First-principles data

| compound | theory | remark | hole barrier [eV] |
|---|---|---|---|
| amorphous Zr0.8Al0.2O1.9 on GaN | r2SCAN with hybrid band edges | a learned potential made the glass | 0.987 |
| AuTa on amorphous SiO2 | r2SCAN with HSE06 band edges | a learned potential made the glass; doubtful | 4.93 |
| MgMo on amorphous ZrO2 | r2SCAN with HSE06 band edges | a learned potential made the glass; doubtful | 4.32 |
| monolayer PbI2 on Pb(111) | r2SCAN+rVV10 with HSE06 band edges | this method failed a lab check: a barrier's change between two contacts, against spectra | 2.87 |
| TaY/amorphous alumina stack | r2SCAN with HSE06 band edges | a learned potential made the glass; doubtful | 4.92 |
| Ba3Ni on amorphous HfO2 | r2SCAN with HSE06 band edges | a learned potential made the glass; doubtful | 4.62 |
| amorphous Ba2Ta2O7 on GaN | r2SCAN with hybrid band edges | a learned potential made the glass | 1.17 |
| HfV/amorphous hafnium oxide stack | r2SCAN with HSE06 band edges | a learned potential made the glass; doubtful | 4.25 |